Calculated properties

Formula; Symmetry; Functional; Energy by which the lowest direct gap exceeds the band gap with the DD-r2SCANH functional [eV]
LaWN₃ (lanthanum tungsten nitride); R3c, no. 161; DD-r2SCANH with spin-orbit coupling; 0.25
Mg1 O6 Ti2 Zn1; R3, no. 146; DD-r2SCANH with spin-orbit coupling; 0.06
TlPF₆ (thallium(I) hexafluorophosphate); R-3m, no. 166; DD-r2SCANH with spin-orbit coupling; 0.10
Ba3P4O13; P1; DD-r2SCANH with spin-orbit coupling; 0.00
Cs2 F6 Hg1 Pb1; Fm-3m, no. 225; DD-r2SCANH with spin-orbit coupling; 0.86
PdCl3; C2/c; DD-r2SCANH with spin-orbit coupling; 0.11
YAsOSe2; P2/c; DD-r2SCANH with spin-orbit coupling; 0.00
NaH₂BCO₅; P-1, no. 2; DD-r2SCANH; 0.00
Br3 I1 Nb1; C2, no. 5; DD-r2SCANH with spin-orbit coupling; 0.01
Li₃N (trilithium nitride); P6/mmm, no. 191; DD-r2SCANH; 0.22
bronze-phase titania; -; DD-r2SCANH; 0.21
F4 O4 Os1 Th1; F-43m, no. 216; DD-r2SCANH with spin-orbit coupling; 0.00
K2 P2 Ti1; Ibam, no. 72; DD-r2SCANH; 0.00
Br6 K3 N1; C2/m, no. 12; DD-r2SCANH with spin-orbit coupling; 0.00
LuOCl; R-3m; DD-r2SCANH with spin-orbit coupling; 0.30
double perovskite lanthanum magnesium titanate; -; DD-r2SCANH with spin-orbit coupling; 0.00
Bi2 Br9 Rb3; P1, no. 1; DD-r2SCANH with spin-orbit coupling; 0.05
BaMg(CO3)2; R-3c; DD-r2SCANH with spin-orbit coupling; 0.00
α-tin(II) selenide; Pnma, no. 62; DD-r2SCANH with spin-orbit coupling; 0.30
La4 O4 Se3; Amm2, no. 38; DD-r2SCANH with spin-orbit coupling; 0.02
Bi2 Cd1 S4; Fd-3m, no. 227; DD-r2SCANH with spin-orbit coupling; 0.62
Br2 Cl2 Ga1 Na1; Cmcm, no. 63; DD-r2SCANH with spin-orbit coupling; 0.08
O9 P3 Rb1 Zn1; R3, no. 146; DD-r2SCANH with spin-orbit coupling; 0.14
Cs2 S6 Sb2 Ti1; P-3, no. 147; DD-r2SCANH with spin-orbit coupling; 0.09
O5 Sc2 Se1 Sr3; P4/mmm, no. 123; DD-r2SCANH with spin-orbit coupling; 0.00
Al1 O3 Rb3; C2/m, no. 12; DD-r2SCANH with spin-orbit coupling; 0.00
O25 Pb7 Si6 Th3; P1, no. 1; DD-r2SCANH with spin-orbit coupling; 0.24
NaCu3Te2; R-3m; DD-r2SCANH with spin-orbit coupling; 0.00
witherite (barium carbonate); -; DD-r2SCANH with spin-orbit coupling; 0.00
cubic potassium bromoplatinate; Fm-3m, no. 225; DD-r2SCANH with spin-orbit coupling; 0.11
cubic perovskite caesium calcium fluoride; Pm-3m, no. 221; DD-r2SCANH with spin-orbit coupling; 0.00
ordered K₁.₅Na₀.₅O; P-4m2, no. 115; DD-r2SCANH; 0.11